Computed values

Cs2SnGe3O9 [P63/m] | r²SCAN | K/μ: 1.80 | longitudinal elastic wave velocity (v$_{l}$): 5.00 km/s | shear sound velocity: 2.82 km/s | mean sound velocity v$_{m}$: 3.14 km/s | characteristic Debye temperature Θ: 369 K | amorphous limit of the lattice thermal conductivity: 0.92 W/m-K